{"formula": "amorphous In-Ga-Zn oxide (In:Ga:Zn = 1:3:2)", "case": "Ga atom (neighbours O at 1.80, 1.83, 1.87 and 1.91 Å; nearest metal Zn at 3.05 Å; 4.17 Å from the defect) at an O vacancy (charge +1; the missing O was bonded to 1 In, 1 Ga and 1 Zn; nearest metals Ga at 1.7 Å, Zn at 2.0 Å, In at 2.5 Å, Ga at 3.1 Å and In at 3.5 Å)", "xc": "r²SCAN", "remark": "a learned potential made the glass; this form is never the stable one in HSE06", "s-orbital spin population in the atom's PAW sphere [electrons]": 0.003, "on-site p spin magnetisation within the PAW radius [electrons]": 0.005, "spin-up minus spin-down d occupation in the atom's PAW sphere [electrons]": 0.002}
{"formula": "bare W(110)", "case": "bis(ethylbenzene)molybdenum adsorbed on a full inhibitor layer of bis(dimethylamino)dimethylsilane (bound by SiMe2(NMe2)2 → SiC4H12N* + C2H6N*; 1.3 per nm²), 1.48 nm² cell", "xc": "optB88-vdW//r2SCAN+rVV10", "remark": "not checked against measurements; a structure isn't fully relaxed", "molecular adsorption energy (negative if bound) [eV]": -0.98}
{"formula": "amorphous InGaZnO4 of low density (5.24 g/cm³)", "case": "Ga atom (neighbours O at 1.90, 1.92, 2.04 and 2.05 Å; H at 1.55 Å; nearest metal In at 2.93 Å; 1.55 Å from the defect) at interstitial H (charge -1; as H on metal; nearest metals Ga at 1.5 Å, Zn at 2.7 Å, Ga at 2.8 Å, Ga at 3.0 Å and In at 3.0 Å)", "xc": "r2SCAN ΔSCF", "remark": "not checked against measurements; a learned potential made the glass; usually not the lowest form at this charge; without the cell's charged background, about 0.2 eV higher per unit of positive charge", "Ga 2p core-level binding energy shift relative to the Ga average in the defect-free film [eV]": 0.10}
{"formula": "Ru(0001)-(2×2)-O surface (0.25 ML, hcp sites)", "case": "reaction N2H4 → NHNH2* + H* (dissociative adsorption), 1.01 nm² cell", "xc": "rev-vdW-DF2//r2SCAN+rVV10", "remark": "not checked against measurements", "adsorption energy before reaction (negative if bound) [eV]": -1.66, "ΔE_rxn from the separated reactants to the product [eV]": -1.26, "best-site reaction energy, separated reactants to product (best of the sites found) [eV]": -2.09}
{"formula": "monoclinic HfO₂", "case": "tellurium-for-oxygen substitution, on the O site with 4 Hf neighbours at a mean 2.20 Å, net spin 0 μB at charge +4 and 1 μB at charge +3", "xc": "DD-r2SCAN", "remark": "it has rearranged away from the named sites; one charge is never the lowest (negative U); an unsure charge correction; such values missed their lab check", "emission FWHM at 0 K for electron capture in charge state +4 [eV]": 0.53}
{"formula": "HBr* on rutile TiO₂(110) chlorinated with 2.6 on-top and 2.6 bridging Cl per nm²", "case": "coverage 0.87 per nm², intact", "xc": "RPBE-D3//r2SCAN+rVV10", "remark": "not checked against measurements; depends on the slab's thickness; at best metastable, as a reacted form is lower in r2SCAN+rVV10", "E_ads (negative for stable adsorption) [eV]": -0.43}
{"formula": "Hf(OiPr)4 adsorbed on bare Mo(110)", "case": "coverage 0.65 per nm², intact", "xc": "r2SCAN+rVV10", "q_ads (Bader, net) [e]": -0.56, "work function shift upon adsorption [eV]": -1.33}
{"formula": "amorphous indium gallium oxide with an atomic In:Ga ratio of 2:1", "case": "In atom (bonded to 6 O at 2.11 to 2.18 Å), defect-free, quenched sample 2", "xc": "r2SCAN with semicore states", "remark": "such values missed their lab check, which had only other elements; a learned potential made the glass", "nuclear quadrupole interaction constant C_Q(¹¹⁵In) [MHz]": 134}
{"formula": "a single Cl adatom on Ta(110)", "xc": "r2SCAN+rVV10", "distance to the closest Ta atom at the energetically most favorable site [Å]": 2.52, "vertical distance above the outermost atom of the clean surface, at the minimum-energy site [Å]": 1.83, "Bader partial charge at the energetically preferred site [e]": -0.72, "unsigned Hirshfeld spin moment of the adatom in its ground-state adsorption site [μB]": 0.00}
{"formula": "non-crystalline Al₂O₃ with an areal fluorine density of 7.2 atoms nm⁻²", "case": "reaction aniline → NHPh* + H* (by N-H scission), 1.11 nm² cell, gas at 10 Pa", "xc": "transition-state theory on rev-vdW-DF2//r2SCAN+rVV10", "remark": "this method missed its lab check on sticking probabilities; includes a rearrangement of the surface; one patch of a glass that a learned potential made; the slab has a lower form; with estimated vibrations", "log10 k_fwd (k_fwd in s⁻¹, adsorbed reactant) at 250 °C": -3.9}
{"formula": "H/Si(110) surface, H-covered everywhere but the reaction site", "case": "reaction SiH2Cl* → SiH* + HCl(g) (elimination from an adsorbed fragment; the group's Cl leaves with one of its own H atoms) at two bonded surface atoms (Si-SiH2Cl and Si-H), 1.25 nm² cell", "xc": "HSE06-D3(BJ)//r2SCAN+rVV10", "remark": "not checked against measurements", "reaction energy to the separated products [eV]": 2.96, "reaction energy with products still adsorbed [eV]": 2.67, "desorption energy of the gaseous product [eV]": 0.28}
{"formula": "a-In–Ga–Zn–O with cation ratio In:Ga:Zn = 4:1:1", "case": "O atom (neighbours In at 2.05 Å (which has 6 O), In at 2.11 Å (6 O), In at 2.15 Å (6 O)), defect-free, quenched sample 4, 1 eV broadening, energy scale calibrated to ZnO's measured peak", "xc": "LAK with a full core hole on r2SCAN geometries", "remark": "such values missed their lab check; a learned potential made the glass", "X-ray absorption onset E_onset at the O K edge (0.25 Mb criterion) [eV]": 530.92, "absorption-weighted mean photon energy ⟨E⟩ at the O K edge from 528 to 548 eV [eV]": 538.16, "O K-edge XAS peak position (1st of 4 peaks) [eV]": 532.8, "position of the 2nd of 4 oxygen K-edge absorption peaks [eV]": 536.6, "photon energy at the 3rd of 4 O K-edge absorption maxima [eV]": 539.5, "O K-edge XANES peak energy (peak 4 of 4) [eV]": 542.7}
{"formula": "hydroxylated hexagonal La₂O₃(0001) (10.0 OH nm⁻²)", "case": "reaction O-H* + Ta(NtBu)(NEt2)3 → O-Ta(NtBu)(NEt2)2* + HNEt2 (first ligand exchange), 1.20 nm² cell", "xc": "ωB97M-V//r2SCAN+rVV10", "remark": "not checked against measurements; includes a rearrangement after desorption", "desorption energy of the gaseous product [eV]": -0.66}
{"formula": "amorphous Si3N4 with 4.3 NH2 and 4.3 NH per nm², carrying the product of N-H* + Ru(C6H6)(chd) → N-Ru(C6H6)(chd·H)*", "case": "H2 adsorbed, 1.16 nm² cell", "xc": "ωB97M-V//r2SCAN+rVV10", "remark": "not checked against measurements; one patch of a glass that a learned potential made; the precursor's own reaction is doubtful; the slab has a lower form", "molecular adsorption energy (negative if bound) [eV]": -0.13}
{"formula": "vapor-phase conversion of Ga(CH₃)₃ and TiCl₄ into Ga(CH₃)₂Cl and Ti(CH₃)Cl₃ by exchange of ligands", "xc": "ωB97X-D3(BJ)", "S(TS) − ΣS(isolated starting reactants) at 298 K and 1 bar for step 2 of 2 on the singlet path [J/(mol K)]": -174.5, "zero-point vibrational energy (ZPVE) of the transition state relative to the separated reactants for singlet step 2 of 2 [kJ/mol]": 5.4}
{"formula": "4H-SiC", "case": "V_{Si}-mediated B_{Si} diffusion, path: the lowest for long-range travel within one plane, charge -2", "xc": "HSE", "remark": "the pair may not be bound; not checked against measurements", "barrier height for migration [eV]": 3.45}